| Compound | Space group | System | experimental value | Method | Calculated band gap [eV] |
|---|---|---|---|---|---|
| I4SeTl2 | I4/mmm, #139 | - | - | PBEsol | 0.95 |
| Y2ScInN4 | P4/mmm | -1.5% biaxial strain in the (001) plane | - | HSE06 | 0.88 |
| NbIr | Cmcm | - | NbIr (phase not stated): band gap 0 eV (a metal, no gap) | PBEsol | 0.00 |
| Cl5NbRb2Se | I4mm, #107 | under 6 GPa | - | HSE06 | 2.23 |